DFT results

Crystal  Space group  Case  Theory  Remark  Result
methylated amorphous SiO2 (a model of SiOCH), with 2.8 Si-CH3 and 1.4 OH per nm²  -  reaction OH* + MeSH → SMe* + H2O (MeSH = methanethiol), 1.45 nm² cell, gas at 10 Pa  transition-state theory on HSE06-D3(BJ)//r2SCAN+rVV10  r2SCAN+rVV10 missed its lab check on sticking probabilities; one patch of a glass that a learned potential made; the slab may have a lower form; with estimated vibrations  Arrhenius activation energy at 250 °C, relative to the adsorbed state 1.61 eV; log10[k(250 °C)/s⁻¹] for the adsorbed precursor state reacting -4.3; log10 of the reverse rate constant in s⁻¹ at 250 °C 3.9; log10 of the probability of reaction per gas-surface collision at 250 °C -14.9
neutral Tl atom interacting with a neutral Pb atom in vacuum  -  energies in the center-of-mass system, classical scattering by the repulsive branch of the lowest state identified  scalar-relativistic MP2  not checked against measurements  momentum-transfer cross section at 100 eV 6.31 Å²; momentum-transfer cross section at 300 eV 4.26 Å²
the reaction CH2C(O)CHC(CH2)O* → CH2C(O)CHCO* + CH2* on Ni(111)  -  -  harmonic transition-state theory on r2SCAN+rVV10//rev-vdW-DF2  the same calculation in rev-vdW-DF2 missed its lab check on barriers  log10(kf/s⁻¹) at 200 °C 3.2; log10(kf/s⁻¹) at 300 °C 5.1; log10(kf/s⁻¹) at 400 °C 6.4; 300 °C reverse rate constant per site at unit coverages, log10(k/s⁻¹) 7.6
amorphous Si3N4 film surface with NH2 and NH site densities of 4.3 and 4.3 nm⁻², respectively  -  reaction N-H* + AlMe3 → N-AlMe2* + CH4 (AlMe3 = trimethylaluminium), 1.16 nm² surface unit cell  r2SCAN+rVV10  one patch of a glass that a learned potential made; the slab has a lower form  H–C separation at the saddle point for the bond that forms 1.42 Å; Al–N separation at the saddle point for the bond that forms 1.86 Å; dTS(N–H) of the bond cleaved in the reaction 1.32 Å; dTS(Al–C) of the bond cleaved in the reaction 2.18 Å; lower limit of the transition-state imaginary frequency 1101 cm⁻¹; ΔZPE‡ relative to the separated reactants 0.00 eV
Lu3Pt4  R-3, No. 148  after r2SCAN structural relaxation  r2SCAN+SOC + Boltzmann transport with a constant mean free path  the same calculation in r2SCAN missed its lab check; the mean Hall coefficient's sign depends on the scattering that is assumed  ordinary Hall effect (OHE) coefficient in a weak a-axis magnetic field at 295 K (negative for electrons) 2.26 ×10⁻¹⁰ m³/C; low-field ordinary Hall coefficient RH at 295 K for B ∥ c -2.40 ×10⁻¹⁰ m³/C; orientationally averaged weak-field ordinary Hall coefficient at 295 K 0.704 ×10⁻¹⁰ m³/C
tantalum nitride  P-62m, No. 189  interstitial O diffusion, kick-out path with O replacing lattice N, fastest axis [001]  r2SCAN + harmonic transition-state theory  not checked against measurements; a lower path may have been missed  log10 of the diffusion coefficient in m²/s at 100 °C -72.4; log10 of the diffusion coefficient in m²/s at 400 °C -42.5; log10 of the diffusion coefficient in m²/s at 800 °C -28.6; effective activation energy of diffusivity, −kB d(ln D)/d(1/T), at 400 °C 4.98 eV; common logarithm of the diffusion frequency factor D₀ in m²/s at 400 °C -5.2
reaction MoO2(acac)2* + O* → MoO2(acac)* + CH3C(O)2CHC(CH3)O* on Mo(111)  -  acac: acetylacetonate  harmonic transition-state theory on RPBE//rev-vdW-DF2  the saddle is only one stage's, and another may be higher; the barrier may be too low, as DFT didn't follow the whole path; DFT didn't follow the whole path  log10 k_fwd (s⁻¹ per site, unit coverages) at 200 °C 1.4; log10 k_fwd (s⁻¹ per site, unit coverages) at 300 °C 3.3; log10 k_fwd (s⁻¹ per site, unit coverages) at 400 °C 4.7; 300 °C reverse rate constant per site at unit coverages, log10(k/s⁻¹) 0.6
4H-SiC  P63mc  As on Si's site next to interstitial H, 4H polytype, charge +1, spin 1/2, on the quasi-cubic site of Si, about Cs symmetry, nucleus: Si with 4 C at 1.87 Å and 1 H at 1.94 Å, 3.26 Å from the atom with the most spin  hybrid DFT (HSE06)  this charge is never the stable one; the isotropic part lacks core polarization  isotropic hyperfine constant a(²⁹Si) -43.6 MHz; A_dip(²⁹Si) (A∥ = A_iso + 2A_dip) -2.87 MHz
CH3CHCH2 adsorbate on Co(0001)  -  -  rev-vdW-DF2  this method missed its lab check on binding energies  free energy of adsorption with harmonic vibrational contributions at 200 °C and 10 Pa 0.13 eV; free energy of adsorption with harmonic vibrational contributions at 300 °C and 10 Pa 0.40 eV; free energy of adsorption with harmonic vibrational contributions at 400 °C and 10 Pa 0.66 eV
rutile TiO2 with 1 Ti replaced by Hf in a supercell of 8 formula units  -  (110) film clamped to the lattice of SnO2, space group P1, the ideal rutile cell's axes a ≤ b, single domain at 0 K and fixed strain  DFT-PBEsol  the same calculation in r2SCAN+rVV10 missed its lab check; functionals give different space groups; for one orientation of the dopants; the cell is polar, so this may be a frozen ferroelectric's response; undoped rutile TiO2 comes out much too soft  lowest principal value of the static dielectric constant κ 55.8; principal static dielectric constant ε2 (ε1 ≤ ε2 ≤ ε3) 70.1; largest principal zero-frequency dielectric constant 230
organosilicate glass (SiCOH) with one methyl group to three Si (modelled as Si30C10O55H30)  -  reaction Si-CH3 + H2 → Si-H + CH4 of one molecule with one Si-CH3 bond, at one 1.84 Å bond picked as typical, with the attacked Si bonded to 3 O and 1 C, and the leaving C to 3 H and 1 Si at angles of 111°, 111° and 111° to the bond  rev-vdW-DF2 on r2SCAN+rVV10 geometries  barely checked against measurements; the glass is a bond-switching model; other bonds change too; probably about 0.2 eV too low, to judge by coupled cluster on molecules  ΔE‡ (relative to the separated gas molecule and glass) 2.91 eV; activation energy relative to the molecule's lowest-energy state next to the bond 2.96 eV
amorphous HfO2 with 6.7 OH per nm²  -  surface O atom (bonded to 2 Hf; accepting an H bond from N; 1.4 Å below the adsorbate-free surface's top heavy atom) beside reacted Hf(NMe2)4 (turned into C8H25HfN4 (with H from the slab, on Hf and O)), coverage 0.84 per nm²  HSE06 ΔSCF on r2SCAN+rVV10 geometries  its lab check passed, but had no case like this; one small patch, and a learned potential made the glass; other products may be lower  O 1s XPS peak position on a binding-energy scale zeroed at the adsorbate-free surface's vacuum level and calibrated with one measured line 534.21 eV; O 1s core-level shift with respect to the substrate line -0.14 eV